When the Ga-S pair (Ga_{As}–S_{As}) in ZB gallium(III) arsenide (charge 0, spin 1/2, about C1 symmetry, nucleus: Ga with 3 As at 2.44 to 2.48 Å and 1 Ga at 2.52 Å, 2.52 Å from the atom with the most spin) is calculated with r2SCAN on HSE06 geometries (remark: sensitive to the k-mesh), the net spin on the atom (in its Voronoi cell) is 0.190 electrons.
When C on Si's site next to Sc on Si's site in 4H-SiC in P63mc (4H polytype, charge 0, spin 1/2, on the hexagonal site of Si and the quasi-cubic site of Si, about Cs symmetry, nucleus: Sc with 4 C at 2.10 to 2.23 Å, part of the defect, 3.0 Å from the atom with the most spin) is calculated with DFT-HSE06, the net spin on the atom (in its Voronoi cell) is 0.009 electrons, the net p spin on the atom (in its PAW sphere) is 0.002 electrons and the net d spin on the atom (in its PAW sphere) is 0.006 electrons.
We ran DD-PBE0 on HSE06 geometries on a substitutional Ti impurity at the La site in A-type lanthanum(III) oxide (charge +2, spin 1/2, about Cs symmetry, nucleus: Ti with 4 O at 1.82 to 1.84 Å, part of the defect, 3.32 Å from the atom with the most spin) and found that its net spin on the atom (in its Voronoi cell) is -0.008 electrons.
When Ir in an interstitial position in monoclinic hafnium dioxide in P21/c, no. 14 (charge 0, spin 1/2, about C1 symmetry, nucleus: Ir with 4 O at 2.07 to 2.47 Å and 4 Hf at 2.51 to 2.83 Å, part of the defect and with the most spin) is calculated with PBEsol on HSE06 geometries (remark: this charge is never the stable one), the net spin on the atom (in its Voronoi cell) is 0.498 electrons.
We ran r2SCAN on HSE06 geometries on the Au-Sb pair (Au_{Si}–Sb_{Si}) in diamond cubic silicon in Fd-3m, no. 227 (charge -1, spin 1/2, about Cs symmetry, nucleus: Si with 3 Si at 2.32 to 2.37 Å and 1 Au at 2.37 Å, 2.37 Å from the atom with the most spin, mean of 2 alike) and found that its net spin on the atom (in its Voronoi cell) is 0.181 electrons.
When a substitutional In impurity at the Sn site in rutile stannic oxide (charge +1, spin 1, about C2v symmetry, nucleus: Sn with 6 O at 2.06 to 2.07 Å, 3.73 Å from the atom with the most spin, mean of 2 alike) is calculated with PBEsol on HSE06 geometries (remark: not a gapped ground state in this method), the net spin on the atom (in its Voronoi cell) is -0.001 electrons.
We ran DFT-HSE06 on the N-Sr pair (N_{O}–Sr_{Hf}) in ordered Hf0.5Zr0.5O2 in Pc, no. 7 (polar orthorhombic phase, Hf and Zr in alternate (001) planes, charge +2, spin 1/2, on the O site with 2 Hf and 1 Zr at a mean 2.11 Å, about C1 symmetry, nucleus: Hf with 7 O at 2.01 to 2.35 Å and 1 N at 2.65 Å, 2.65 Å from the atom with the most spin) and found that its net spin on the atom (in its Voronoi cell) is 0.001 electrons.
When the F-Sr pair (F_{O}–Sr_{Zr}) in monoclinic zirconium oxide (charge 0, spin 1/2, on the O site with 3 Zr at a mean 2.09 Å, about C1 symmetry, nucleus: Zr with 7 O at 2.04 to 2.31 Å, 3.94 Å from the atom with the most spin) is calculated with DD-PBE0 on HSE06 geometries (remark: this charge is never the stable one), the net spin on the atom (in its Voronoi cell) is 0.007 electrons.
We ran PBEsol on HSE06 geometries on a Ga-on-P antisite defect in zinc blende gallium(III) phosphide in F-43m, no. 216 (charge 0, spin 1, about C3v symmetry, nucleus: Ga with 4 P at 2.36 to 2.37 Å, 5.96 Å from the atom with the most spin, mean of 6 alike) (remark: the ground state is unsure) and found that its net spin on the atom (in its Voronoi cell) is 0.018 electrons.
When Pt on a lattice site in diamond-cubic germanium (at the measured lattice, charge -1, spin 1/2, about Cs symmetry, nucleus: Ge with 4 Ge at 2.44 to 2.45 Å, 4.02 Å from the atom with the most spin, mean of 2 alike) is calculated with DFT-HSE06 (remark: sensitive to the k-mesh), the net spin on the atom (in its Voronoi cell) is 0.046 electrons, the net s spin on the atom (in its PAW sphere) is 0.005 electrons, the net p spin on the atom (in its PAW sphere) is 0.019 electrons and the net d spin on the atom (in its PAW sphere) is 0.003 electrons.
We ran DFT-HSE06 on Al on Si's site next to S on O's site in α-quartz SiO2 in P3221 (charge +2, spin 1/2, about C1 symmetry, nucleus: S with 1 O at 1.58 Å and 1 Si at 2.35 Å, part of the defect and with the most spin) and found that its net spin on the atom (in its Voronoi cell) is 0.727 electrons, its net s spin on the atom (in its PAW sphere) is 0.018 electrons, its net p spin on the atom (in its PAW sphere) is 0.466 electrons and its net d spin on the atom (in its PAW sphere) is 0.006 electrons.
We ran DD-PBE0 on HSE06 geometries on the Zr-H pair (Zr_{Y}–H_{i}) in cubic yttrium(III) oxide (charge -1, spin 1/2, on the Y site with 6 O at a mean 2.28 Å, about C1 symmetry, nucleus: Y with 6 O at 2.25 to 2.35 Å, 3.78 Å from the atom with the most spin) and found that its net spin on the atom (in its Voronoi cell) is 0.063 electrons.
We ran DD-PBE0 on HSE06 geometries on the O-Ti pair (O_{N}–Ti_{Al}) in wurtzite aluminum nitride (charge +1, spin 1/2, about Cs symmetry, nucleus: Ti with 3 N at 1.94 to 2.07 Å and 1 O at 2.10 Å, part of the defect and with the most spin) and found that its net spin on the atom (in its Voronoi cell) is 0.885 electrons.
We ran r2SCAN on HSE06 geometries on the P-Ti pair (P_{Si}–Ti_{Hf}) in hafnium orthosilicate in I41/amd, no. 141 (charge -2, spin 1/2, about C1 symmetry, nucleus: Hf with 8 O at 2.10 to 2.30 Å, 3.65 Å from the atom with the most spin) and found that its net spin on the atom (in its Voronoi cell) is 0.005 electrons.
When the Mn-P pair (Mn_{Ga}–P_{N}) in wurtzite gallium(III) nitride in P63mc, no. 186 (charge +1, spin 3/2, about Cs symmetry, nucleus: Ga with 4 N at 1.92 to 1.98 Å, 2.89 Å from the atom with the most spin, mean of 2 alike) is calculated with DD-PBE0 on HSE06 geometries, the net spin on the atom (in its Voronoi cell) is 0.005 electrons.
We ran r2SCAN on HSE06 geometries on the Hf-vacancy pair (Hf_{Si}–V_{N}) in β-silicon nitride in P63/m, no. 176 (charge -2, spin 1/2, on the N site with 3 Si at a mean 1.74 Å, about Cs symmetry, nucleus: Si with 4 N at 1.68 to 1.75 Å, 3.03 Å from the atom with the most spin, mean of 2 alike) and found that its net spin on the atom (in its Voronoi cell) is 0.002 electrons.
We ran r2SCAN on HSE06 geometries on a substitutional Fe impurity at the Si site in zinc blende Si0.5Ge0.5 (an ordered alloy, charge -2, spin 2, about Td symmetry, nucleus: Si with 4 Ge at 2.38 to 2.40 Å, 3.94 Å from the atom with the most spin, mean of 12 alike) and found that its net spin on the atom (in its Voronoi cell) is 0.029 electrons.